DFT results

Crystal; Space group; System; Theory; Result; measured
rhombohedral Y2SSe2; #166; with the lattice vectors of Bi2SSe2; PET-OMAD-S+D3(BJ) (machine-learned potential); lowest optical phonon at the zone centre (negative if imaginary) 62.32 cm⁻¹; -
BaZnOTe; P3m1; -; DFT-PBEsol; "lowest optical phonon at the zone centre (negative if imaginary) 67.07 cm⁻¹; mean electronic relative permittivity 6.477; mean lattice thermal conductivity at 300 K 3.058 W/(m K); lattice thermal conductivity across the c axis at 300 K 3.543 W/(m K); lattice thermal conductivity along the c axis at 300 K 2.089 W/(m K); mean lattice thermal conductivity at 300 K with a single isotope of each element 3.083 W/(m K)"; -
monoclinic SnCaP2O8; #12; -; MACE-MPA-0 (machine-learned potential); lowest optical phonon at the zone centre (negative if imaginary) 76.25 cm⁻¹; -
open-framework Si (Si24); #63; -; spline MEAM (force field); lowest optical phonon at the zone centre (negative if imaginary) 68.05 cm⁻¹; -
LiGaSSe; I212121; -3% biaxial strain in the (010) plane; hybrid DFT (HSE06); lowest optical phonon at the zone centre (negative if imaginary) 91.31 cm⁻¹; -
Y3AlN4; R3m; -; DFT (r2SCAN); lowest optical phonon at the zone centre (negative if imaginary) 50.07 cm⁻¹; -
hexagonal Ga2CuAgO4; #187; (0001) in-plane biaxial strain of -3.6%; DFT-PBEsol; lowest optical phonon at the zone centre (negative if imaginary) 44.68 cm⁻¹; -
tetragonal Ru2MnTa; #123; -; DFT-PBEsol; lowest optical phonon at the zone centre (negative if imaginary) 122.2 cm⁻¹; -
rhombohedral Bi2Pb3S6; #166; -; rVV10; lowest optical phonon at the zone centre (negative if imaginary) 22.61 cm⁻¹; -
black phosphorus (P); -; -; DFT (LDA); lowest optical phonon at the zone centre (negative if imaginary) 91.13 cm⁻¹; -
monoclinic N; #15; 8 GPa; rVV10; lowest optical phonon at the zone centre (negative if imaginary) 130.3 cm⁻¹; -
orthorhombic CaMg3O4; #65; -; DFT-PBEsol; "lowest optical phonon at the zone centre (negative if imaginary) 204.9 cm⁻¹; mean lattice thermal conductivity at 300 K 15.34 W/(m K); mean lattice thermal conductivity at 300 K with a single isotope of each element 15.73 W/(m K)"; -
MgCd2Zn2Te5; Imm2; -; DFT (r2SCAN); "lowest optical phonon at the zone centre (negative if imaginary) 31.33 cm⁻¹; mean electronic relative permittivity 7.051; long-wavelength refractive index (mean over directions) 2.655"; -
tetragonal Al3Ga2Sc; #115; -; DFT-PBEsol; lowest optical phonon at the zone centre (negative if imaginary) 81.72 cm⁻¹; -
tetragonal PdWHf2; #123; -; DFT (r2SCAN); lowest optical phonon at the zone centre (negative if imaginary) 91.42 cm⁻¹; -
triclinic ordered LiCdBr0.5Cl2.5; #1; -; hybrid DFT (HSE06); lowest optical phonon at the zone centre (negative if imaginary) 58.73 cm⁻¹; -
tetragonal Sn4CdTe5; #79; -; DFT-PBEsol; lowest optical phonon at the zone centre (negative if imaginary) 16.91 cm⁻¹; -
cubic AlLaF6; #225; -; DFT-PBEsol; lowest optical phonon at the zone centre (negative if imaginary) 17.41 cm⁻¹; -
Ti3VC3N; Amm2; -; SevenNet-l3i5 (machine-learned potential); lowest optical phonon at the zone centre (negative if imaginary) 145.9 cm⁻¹; -
tetragonal CdO; #87; uniaxially strained by +3.6% along [100]; DFT (r2SCAN); lowest optical phonon at the zone centre (negative if imaginary) 40.38 cm⁻¹; -
Sc2InN; P63/mmc; -; DFT-PBEsol; "lowest optical phonon at the zone centre (negative if imaginary) 63.04 cm⁻¹; resistivity from phonons at 300 K (in the basal plane) 13.02 μΩ cm; resistivity from phonons at 300 K (along c) 80.67 μΩ cm; electron-phonon coupling constant λ 0.297; electrons' mean free path at 300 K 7.498 nm"; -
tetragonal YAsV2O8; #119; -; DFT (r2SCAN); "lowest optical phonon at the zone centre (negative if imaginary) -245.4 cm⁻¹; mean electronic relative permittivity 5.494; long-wavelength refractive index (mean over directions) 2.344; birefringence (extraordinary less ordinary index) 0.302"; -
orthorhombic InS; #58; (001) in-plane biaxial strain of +1%, no out-of-plane cell relaxation; DFT-PBEsol; "lowest optical phonon at the zone centre (negative if imaginary) 41.62 cm⁻¹; mean electronic relative permittivity 10.34; long-wavelength refractive index (mean over directions) 3.215"; -
tetragonal W5Ta3; #119; -; PET-OMAD-S (machine-learned potential); lowest optical phonon at the zone centre (negative if imaginary) 117.3 cm⁻¹; -
scheelite NbLaO4; -; +3% strain along the [001] axis, no transverse cell relaxation; DFT (r2SCAN); "lowest optical phonon at the zone centre (negative if imaginary) 86.40 cm⁻¹; mean electronic relative permittivity 4.251; long-wavelength refractive index (mean over directions) 2.062; birefringence (extraordinary less ordinary index) -0.050"; unstrained NbLaO4 (C2/c): refractive index = 2.2 (at 589 nm, greatest principal value)
D03 GaFe3; #225; -; DFT (LDA); lowest optical phonon at the zone centre (negative if imaginary) 212.2 cm⁻¹; -
CrB-type YGe; #63; (001) in-plane biaxial strain of -1.6%; PET-OMAD-S (machine-learned potential); lowest optical phonon at the zone centre (negative if imaginary) 106.2 cm⁻¹; -
cubic Al4N3P; #215; 8 GPa; DFT-PBEsol; "lowest optical phonon at the zone centre (negative if imaginary) 234.3 cm⁻¹; mean lattice thermal conductivity at 300 K 77.09 W/(m K); mean lattice thermal conductivity at 300 K with a single isotope of each element 77.11 W/(m K)"; -
tetragonal ReK2RbO4; #82; (001) in-plane biaxial strain of +1.6%, no out-of-plane cell relaxation; hybrid DFT (HSE06); lowest optical phonon at the zone centre (negative if imaginary) 67.93 cm⁻¹; -
CuAu-ordered InCuS2; #115; (001) in-plane biaxial strain of +1%, no out-of-plane cell relaxation; hybrid DFT (HSE06); lowest optical phonon at the zone centre (negative if imaginary) 69.49 cm⁻¹; -
orthorhombic ordered Hg0.25Zn0.75Se0.25Te0.75; #38; -; PET-MAD-S 1.6 (machine-learned potential); "lowest optical phonon at the zone centre (negative if imaginary) 21.59 cm⁻¹; mean lattice thermal conductivity at 300 K 1.849 W/(m K); mean lattice thermal conductivity at 300 K with a single isotope of each element 1.880 W/(m K)"; -
rhombohedral double perovskite TaBiBa2O6; -; -; DFT (r2SCAN); lowest optical phonon at the zone centre (negative if imaginary) 25.07 cm⁻¹; -